GGA-PBE predicts that neutral v_Cu in copper (Cu) (space group Fm-3m) (27-atom supercell, elemental reference states) has an E_form of 0.95 eV. Experiment gives Cu (Fm-3m) a vacancy formation energy of 1.18 eV (single crystal, effective enthalpy, mono- and divacancies not separated, preliminary, differential thermal expansion).
r²SCAN gives neutral H_i in hexagonal close-packed palladium (36-atom supercell, elemental reference states) (remark: doubtful: it includes the strain energy of another functional's geometry) an E_form of -0.04 eV.
GGA-PBEsol gives neutral S_Pb in galena (lead(II) sulfide) (space group Fm-3m) (32-atom supercell, S-rich conditions) an E_form of 1.76 eV.
PET-OMAD-S (machine-learned potential) predicts that neutral v_Ag in Pt-Ag compound Pt3Ag (space group Cmmm) (Pt-rich chemical potentials, 32 atoms per supercell, biaxial ε∥ = +0.5% in (110)) has an E_form of 1.15 eV.